hexagonal MnNiSi by PBEsol+DMFT → long-time d-shell moment in the paramagnet (maximum over sites) 2.284 μB, highest instantaneous on-site magnetic moment of the d electrons 2.802 μB
Mn3AlB4 (Pmmm, No. 47), ε_biax = +2% in the (001) plane by PBEsol+DMFT → long-time d-shell moment in the paramagnet (maximum over sites) 1.373 μB, highest instantaneous on-site magnetic moment of the d electrons 2.235 μB
FeMn6Pd (Pmm2, No. 25) by PBEsol+DMFT → long-time d-shell moment in the paramagnet (maximum over sites) 0.686 μB, highest instantaneous on-site magnetic moment of the d electrons 2.204 μB, mass enhancement m*/m 1.728
VPt2S6 (P-3m1, No. 164) by PBEsol+DMFT → long-time d-shell moment in the paramagnet (maximum over sites) 1.094 μB, highest instantaneous on-site magnetic moment of the d electrons 2.002 μB, mass enhancement m*/m 1.938